Formula & Space group & Method & Heat of formation [eV per atom] \\
\hline
CaCuAs & P-62m & DFT (PBEsol) & -0.75 \\
Hg$_3$SnS$_4$ & I$\bar{4}$2m, tetragonal & PET-OMat-S (machine-learned potential) & -0.13 \\